Crystal, Symmetry, System, Method, ⟨ε⊥⟩ [%]
CdZnSSe, P3m1, -1.6% uniaxial strain along [0001], DFT-PBEsol, 0.527
trigonal MgSiNSb, "P3m1, no. 156", "ε_[0001] = +1%, uniaxial", DFT-PBEsol, -0.140
wurtzite CuI, -, "ε_[0001] = +0.8%, uniaxial", DFT-PBE, -0.206
rhombohedral Ta₃WC₄, "R-3m, no. 166", "ε_[0001] = +2%, uniaxial", DFT-PBEsol, -0.567
trigonal HfSnS₃Se, "P3m1, no. 156", "ε_[1-100] = +2.4%, uniaxial", rev-vdW-DF2, -0.549
rhombohedral Ti₇CN₆, "R-3m, no. 166", "ε_[0001] = +2.4%, uniaxial", DFT-PBE, -0.566
hexagonal IrCu, "P-6m2, no. 187", "ε_[1-100] = -1.5%, uniaxial", DFT-PBEsol, 0.491
rhombohedral GeSnBr₂I₂, "R3m, no. 160", "ε_[1-100] = +1.2%, uniaxial", rev-vdW-DF2, -0.349
rhombohedral SnSSe, "R3m, no. 160", "ε_[1-100] = +1.6%, uniaxial", DFT-PBEsol, -0.353
rhombohedral ordered InP₀.₆As₀.₄, "R3m, no. 160", "ε_[0001] = +0.5%, uniaxial", DFT-PBEsol, -0.111
CoZnO3, R-3, -1% uniaxial strain along [0001], DFT-PBEsol, 0.280
trigonal MgGeN₂, "P3m1, no. 156", "ε_[0001] = +1.5%, uniaxial", DFT-r2SCAN, -0.257
InGa2AlP4, P-4m2, +4.5% uniaxial strain along [001], DFT-PBEsol, -1.395
hexagonal TaWCo₆, "P-6m2, no. 187", "ε_[0001] = -2%, uniaxial", DFT-PBEsol, 0.525
trigonal V₃W₄N₇, "P3m1, no. 156", "ε_[0001] = -1.6%, uniaxial", DFT-r2SCAN, 0.394
Hf2Si2PI, P4mm, -2% uniaxial strain along [001], DFT-PBEsol, 0.375